Stillinger-Weber (force field) gives Cd2Hg2TeSSe2 (Pm) an energy of mixing from CdHgSSe and CdHgTeSe in the R3m structure of 9.296 meV/atom.